DFT results

crystal, space group, system, functional, remark, result
Cr₃W, C2/m, -, TM, -, electronic DOS in a window of about ±0.4 eV centered on the Fermi energy 0.719 states/eV per atom
MnPdO₄, -, "point defect N_O (next to 2 Mn and 1 Pd) in a sheet, substituted fraction x = 1/24", r²SCAN+rVV10, not the ground state; doubtful, electron affinity χ 6.85 eV